First-principles data

At the HSE06 hybrid DFT level, ZnHfTiO5 (Pmma) shows a calculated bandgap of 4.16 eV.
At the HSE06 hybrid DFT level, CaN2 (I4/mmm) shows a calculated bandgap of 0.84 eV.
According to evGW0, SrNb2Se4 (Pbcm) has a calculated bandgap of 1.06 eV.
According to r2SCAN+rVV10, HfP2O7 (P21/c) has a calculated bandgap of 5.95 eV.
At the HSE06 hybrid DFT level, NaGa5S8 (P-4) shows a calculated bandgap of 2.69 eV.
At the HSE06 hybrid DFT level, MnBe2P2 (P-4m2) shows a calculated bandgap of 1.63 eV.
At the r2SCAN meta-GGA level, HfNbO3N (P-1) shows a calculated bandgap of 2.41 eV.
According to HSE06 hybrid DFT, Cs2GaAlSe4 (C2) has a calculated bandgap of 3.55 eV.
At the HSE06 hybrid DFT level, CdZnSb2 (P212121) shows a calculated bandgap of 0.47 eV.
At the HSE06 hybrid DFT level, HfGeSb6Te12 (P3m1) shows a calculated bandgap of 1.08 eV.
According to HSE06 hybrid DFT, NaAgSiS3 (C2221) has a calculated bandgap of 3.17 eV.
At the HSE06 hybrid DFT level, CeZr6Sn16TcO48 (P3) shows a calculated bandgap of 2.70 eV.
At the r2SCAN meta-GGA level, Cs3GdSc2O6 (C2/m) shows a calculated bandgap of 2.64 eV.
At the an optimally tuned hybrid with spin-orbit coupling level, Li2MgHfO4 (P-4m2) shows a calculated bandgap of 6.51 eV.
According to HSE06 hybrid DFT, MgTe2O5 (P42/nbc) has a calculated bandgap of 4.60 eV.
According to HSE06+D3, Ag2SiO3 (Cmc21) has a calculated bandgap of 1.77 eV.
According to HSE06 hybrid DFT, RbLaSiO4 (Pnma) has a calculated bandgap of 6.41 eV.
At the B3LYP level, NdCu16Zn7AlGe7S32 (Cm) (remark: 4f levels left out) shows a calculated bandgap of 1.65 eV.
According to HSE06 hybrid DFT, AlSi2P (R3m) has a calculated bandgap of 1.42 eV.
At the HSEsol level, Mg20BeSe21 (P1) shows a calculated bandgap of 3.57 eV.
According to DFT (PBEsol), Nb2N3 (P-4m2) has a calculated bandgap of 0.00 eV.
At the HSE06 hybrid DFT level, La4Al6O15 (C2/c) shows a calculated bandgap of 6.11 eV.
According to HSE06 hybrid DFT, Ca2As2O7 (Fd-3m) has a calculated bandgap of 0.00 eV.
According to r2SCANh, HfPtGe (P63mc) has a calculated bandgap of 0.90 eV.
At the GW (G0W0 from r2SCAN) level, MgB16N16 (R3m) (start: r²SCAN) shows a calculated bandgap of 3.30 eV.
According to r2SCAN meta-GGA, Li2La8Si6O25 (P3) has a calculated bandgap of 4.35 eV.
According to DD-r2SCANH with spin-orbit coupling, LiBaMgAlGeN4 (I-4) has a calculated bandgap of 4.22 eV.
At the HSE06 hybrid DFT level, Ba8Ta16O24(PTeO3)(PO4)15 (R3) shows a calculated bandgap of 2.96 eV.
At the r2SCAN+rVV10 level, Hf2Co2SnTe (P-4m2) shows a calculated bandgap of 1.12 eV.
At the HSE06 hybrid DFT level, Bi2O2(SO4) (C2/c) shows a calculated bandgap of 4.12 eV.
At the r2SCAN meta-GGA level, TaW2Mo (C2/m) shows a calculated bandgap of 0.00 eV.
According to HSE06 hybrid DFT, (CO2)(SO2F2) (P42cm) has a calculated bandgap of 7.71 eV.